Simulation summary

1. wurtzite gallium(III) nitride, Mn–Ca complex (Mn_Ga–Ca_Ga), charge +1, spin 1, about Cs symmetry, nucleus: Mn with 4 N at 1.73 to 1.83 Å, part of the defect and with the most spin: DD-PBE0 on HSE06 geometries (remark: not checked against measurements) ⁵⁵Mn quadrupole coupling constant C_Q 16.4 MHz